Y4Mg7Ge6 (space group C2/m)
functional: r²SCAN
Bader partial charge averaged over Y sites: 1.59 e
Bader partial charge averaged over Mg sites: 1.50 e
Bader partial charge averaged over Ge sites: -2.81 e

La2Pd4Ga3Sb (space group P-4m2)
functional: r²SCAN
principal component of the electric field gradient at the lanthanum site: -2.73 ×10²¹ V/m²
EFG asymmetry (La): 0.98
absolute value of eQV_zz/h at the lanthanum nucleus: 13.6 MHz
highest La NQR frequency: 2.61 MHz
principal component of the electric field gradient at the antimony site: -15.3 ×10²¹ V/m²
EFG asymmetry (Sb): 0.00

Yb2(CN2)3 (space group R-3c)
functional: r²SCAN
theoretical E_g^dir: 0.35 eV
theoretical energy gap including spin-orbit interaction: 0.33 eV

MgNi3 (space group R-3m)
functional: r²SCAN
3d orbital population per Ni atom (occupied states): 8.9
occupied Ni 3d band centre relative to E_F: -1.98 eV

orthorhombic Y(CO3)(OH)
functional: r²SCAN
density of states effective mass for electrons: 7.9 m0
effective density of states at the conduction band edge at 300 K: 5.6e+20 cm⁻³
E_CB2 − E_CB1: 0.00 eV
m_h: 3.2 m0
hole DOS mass m_dh: 4.6 m0
effective DOS N_v (T = 300 K): 2.5e+20 cm⁻³

LiCaBr3 (space group P2_1/m)
functional: r²SCAN+rVV10
electron effective mass m*: 0.91 m0

ZnNpF6 (space group Fm-3m)
functional: r²SCAN
V/N: 18 A^3/atom

Y6Bi2AsTe3 (space group C2/m)
functional: r²SCAN+rVV10
principal component of the electric field gradient at the bismuth site: 4.78 ×10²¹ V/m²
EFG asymmetry (Bi): 0.69
absolute value of eQV_zz/h at the bismuth nucleus: 48.8 MHz
highest Bi NQR frequency: 7.80 MHz
principal component of the electric field gradient at the arsenic site: -2.61 ×10²¹ V/m²
EFG asymmetry (As): 0.09

YScAgAu (space group F-43m)
functional: r²SCAN
V/N: 22 A^3/atom

C8H12N2S4 (space group P2_1/c)
functional: r²SCAN+rVV10
shortest C–H bond length: 1.09 Å
shortest C–N bond length: 1.27 Å
shortest C–S bond length: 1.75 Å

Ra3Ta2VO9 (space group P-3m1)
functional: HSE
theoretical E_g^dir: 2.52 eV
theoretical energy gap including spin-orbit interaction: 2.27 eV

EuBr2 (space group P4/n)
functional: r²SCAN+rVV10
electron effective mass m*: 0.83 m0

TlYGa2I6 (space group R3)
functional: r²SCAN+rVV10
4p orbital population per Ga atom (occupied states): 1.1
5p orbital population per I atom (occupied states): 5.2
iodine 5p band centre (filled states only, valence band top at zero): -2.53 eV

NaSeF5 (space group Pnma)
functional: r²SCAN
formation enthalpy: -2.2 eV/atom

MnFe3B4 (space group Pmm2)
functional: r²SCAN
L* value: 77
CIELAB a*: -1
b* (CIELAB color): 4
CIE 1976 a,b chroma: 4

Zr2TiGe2 (space group P4/mbm)
functional: r²SCAN
total magnetic moment per atom: 0.0 Bohr magnetons per atom

SbF3 (space group P212121)
functional: r²SCAN shifted to the HSE06 gap
refractive index for 589 nm light polarised parallel to the a-axis: 1.65
refractive index n_b at 589 nm: 1.71
refractive index for 589 nm light polarised parallel to the c-axis: 1.71
experiment: SbF3 (Ama2): refractive index 1.574 (at 589 nm, least principal value), refractive index 1.62 (at 589 nm, middle principal value)

Ag5Au2Zn4 (space group C2/m)
functional: r²SCAN
formation enthalpy: -0.1 eV/atom

Ba2CrPaS6 (space group P2_1/c)
functional: r²SCAN
5p orbital population per Ba atom (occupied states): 6.0
barium 5p band centre (filled states only, valence band top at zero): -12.16 eV
3d orbital population per Cr atom (occupied states): 4.7
chromium 3d band centre (filled states only, valence band top at zero): -2.11 eV
6d orbital population per Pa atom (occupied states): 3.0
5f orbital population per Pa atom (occupied states): 1.8

Pr3Sn5 (space group Cmcm)
functional: r²SCAN
R at λ = 450 nm: 55 %
R at λ = 550 nm: 55 %
R at λ = 633 nm: 56 %
R at λ = 650 nm: 56 %

Cs3AuI2 (space group Immm)
functional: r²SCAN+rVV10
formation enthalpy: -1.2 eV/atom

Li6Sr3Ta2O11 (space group Pmma)
functional: r²SCAN shifted to the HSE06 gap
refractive index for 589 nm light polarised parallel to the a-axis: 1.88
refractive index n_b at 589 nm: 1.87
refractive index for 589 nm light polarised parallel to the c-axis: 1.89

K2CdTe2 (space group Ibam)
functional: r²SCAN+rVV10
principal component of the electric field gradient at the potassium site: -0.84 ×10²¹ V/m²
EFG asymmetry (K): 0.67
absolute value of eQV_zz/h at the potassium nucleus: 1.23 MHz
highest K NQR frequency: 0.657 MHz
principal component of the electric field gradient at the cadmium site: 0.51 ×10²¹ V/m²
EFG asymmetry (Cd): 0.51

Y4ScMg (space group P4/mmm)
functional: r²SCAN
remark: metallic, and in good metals electrons carry most of the heat
ratio of bulk to shear moduli (K/G): 1.78
longitudinal elastic wave velocity (v_l): 4.37 km s⁻¹
transverse elastic wave velocity v_t: 2.48 km s⁻¹
Debye-averaged speed of sound: 2.75 km s⁻¹
Θ_D: 263 K
minimum lattice thermal conductivity κ_min: 0.53 W m-1 K-1

CdReO4F (space group C2/m)
functional: r²SCAN
principal component of the electric field gradient at the fluorine site: -6.52 ×10²¹ V/m²
EFG asymmetry (F): 0.55

Li2ThSnS4 (space group P2/m)
functional: r²SCAN
m_e* at 3° from [101]: 0.63 m0
electron effective mass along the b axis: 0.80 m0
m_e* at 2° from [10−1]: 4.8 m0

SrCaMg4Pt2 (space group Amm2)
functional: r²SCAN
bulk resistivity times mean free path along the axis where the product is largest: 26.1 ×10⁻¹⁶ Ω m²

BaLaIrO6 (space group P312)
functional: HSE
largest magnitude of the magnetisation integrated over one Ir-centred atomic sphere: 0.78 μB
largest magnitude of the magnetisation integrated over one O-centred atomic sphere: 0.13 μB

AgNiO(AsO4) (space group P-1)
functional: r²SCAN+U
Bader partial charge averaged over Ag sites: 1.11 e
Bader partial charge averaged over Ni sites: 1.50 e
Bader partial charge averaged over As sites: 2.81 e
Bader partial charge averaged over O sites: -1.08 e

La3AgFe4O12 (space group Pm)
functional: r²SCAN+U
average atomic basin volume of silver from Bader analysis: 16.9 Å^3
average atomic basin volume of lanthanum from Bader analysis: 17.1 Å^3
average atomic basin volume of iron from Bader analysis: 7.0 Å^3
average atomic basin volume of oxygen from Bader analysis: 11.5 Å^3

cubic Laves phase UAl2
functional: r²SCAN
R at λ = 450 nm: 58 %
R at λ = 550 nm: 58 %
R at λ = 633 nm: 60 %
R at λ = 650 nm: 61 %

WMn8Ru3 (space group P3m1), Mössbauer signal from 99Ru nuclei
functional: r²SCAN
average Mössbauer isomer shift (IS) referenced to ruthenium metal: -0.18 mm/s